DFT results

Calculations on Ti5Te4 (space group I4/m, #87) with vdW-DF3-opt1 (remark: doubtful: it includes the strain energy of another functional's geometry) yield a formation energy from the elements of -0.72 eV per atom.
Calculations on InSe3 (space group P1, #1) with PBEsol+D3(BJ) (remark: doubtful: it includes the strain energy of another functional's geometry) yield a formation energy from the elements of -0.18 eV per atom.
With r²SCAN, we obtain for Y4PdNi (space group C2/c) a formation energy from the elements of -0.40 eV per atom.
Calculations on SrSeO4 (space group I41/a) with r²SCAN yield a formation energy from the elements of -1.87 eV per atom. In the lab, SrSeO4 (P21/c) shows a formation enthalpy of -1143 kJ/mol (298 K).
Calculations on PtNiAl3 (space group P21/m, #11) with GGA-PBEsol yield a formation energy from the elements of -0.80 eV per atom.
With PET-OMat-S (machine-learned potential), we obtain for Sr2As (space group I4/mmm, #139) a formation energy from the elements of -0.86 eV per atom.
With r²SCAN, we obtain for V2CuNi5 (space group Cmmm) a formation energy from the elements of -0.17 eV per atom.
With r²SCAN, we obtain for MgZn5S2Se4 (space group Cm, #8) a formation energy from the elements of -0.99 eV per atom.
Calculations on AgCrO3F (space group C2/m) with r2SCAN+D3(BJ) yield a formation energy from the elements of -1.55 eV per atom.
With r²SCAN, we obtain for Zr2Ta2MoC5 (space group Imm2, #44) a formation energy from the elements of -0.71 eV per atom.
With optPBE-vdW, we obtain for Au5Ag6In3 (space group P3m1, #156) (remark: doubtful: it includes the strain energy of another functional's geometry) a formation energy from the elements of 0.04 eV per atom.
Calculations on Lu2C3N6 (space group R32, #155) with r²SCAN yield a formation energy from the elements of -0.93 eV per atom.